1. unsupported ultrathin film of rutile-phase TiO2 (P42/mnm) consisting of 6 cation planes parallel to (100), 2×2 cell, with 1 NH3 taken up on each face per 54 Å² cell: PBEsol on r2SCAN+rVV10 geometries (remark: not checked against measurements; these methods wrongly put other TiO2 phases below rutile) relative energy (bulk P42/mnm rutile plus free NH3 at 0 K taken as zero) 123.5 meV per cation